When a Si vacancy near the interface of SiO2 on Si(001) under 1.5% biaxial tension (7.6 Å into the Si from interface 1, at a site bonded to 4 Si) is calculated with HISS (remark: one site in one model; the same calculation in HSE06 missed its lab check), the thermodynamic charge-state transition energy (+1/0) from the top of the silicon valence band is 0.38 eV and the thermodynamic charge-state transition energy (0/-1) from the top of the silicon valence band is 0.72 eV.

When a Si dangling bond (backed by three Si, a model of the Pb1 centre) with added O near the interface of Si₄O₅N₂/Si(001) interface (1.1 Å into the Si from interface 2) is calculated with DFT-HSE06 (remark: one site in one model; a lower structure may be missing; the passivant also bonds to other atoms; a nearby site is lower; a lower state of another sort isn't counted; includes a wider rearrangement of the stack; this method missed its lab check), the thermodynamic charge-state transition energy (+1/-1) from the top of the silicon valence band is 0.06 eV.

When interstitial O near the interface of HfO₂/SiO₂ on Si(001) (1.1 Å into the amorphous SiO2 from interface 1, the upper (001) face of Si against SiO2, bonded to 2 Si at charge 0, bonded to 2 Si at charge -2) is calculated with DFT-HSE06 (remark: one site in one model; one charge is only metastable; the defect moves or rebonds away from this site; not converged with the cell's size; its depth differs with its charge; this method missed its lab check), the thermodynamic charge-state transition energy (0/-1) from the top of the silicon valence band is 5.48 eV, the E_C − E_t (0/-1, Si) is -4.35 eV, the thermodynamic charge-state transition energy (0/-1) measured from the valence band top of amorphous SiO₂ is 9.35 eV, the conduction band minimum of amorphous SiO₂ minus the (0/-1) charge transition level is -1.88 eV, the thermodynamic charge-state transition energy (0/-1) measured from the valence band top of amorphous HfO₂ is 8.68 eV and the conduction band minimum of amorphous HfO₂ minus the (0/-1) charge transition level is -3.12 eV.

We ran HISS on interstitial H near the interface of Hf₀.₅Zr₀.₅O₂/SiO₂ on Si(001) (0.3 Å into the amorphous SiO2 from interface 4, the lower (001) face of Si against SiO2, bonded to 1 O at charge +1, bonded to 1 Si at charge -1) (remark: one site in one model; one charge is only metastable; its depth differs with its charge; the same calculation in HSE06 missed its lab check) and found that its thermodynamic charge-state transition energy (0/-1) from the top of the silicon valence band is -0.19 eV.